DFT results

1. InS, isolated sheet, +3% uniaxial strain along a shortest lattice vector: PET-OMAD-S (machine-learned potential) lowest ω_opt(Γ) (< 0 if imaginary) 34.64 1/cm
2. InB6N7 (Fmm2, orthorhombic): PBE+D3(BJ) harmonic mean of the directional hole effective masses 1.189 m_e